DFT results

Task: estimate the LAK on r²SCAN geometries result for a Zn atom (bonded to 4 O at 1.96 to 2.04 Å) in InGaZnO<sub>4</sub> (amorphous, low density, 4.75 g/cm³) (defect-free quenched configuration #7) (remark: such values missed their lab check; a learned potential made the glass).
Answer: C_Q (e²qQ/h) of ⁶⁷Zn -13.5 MHz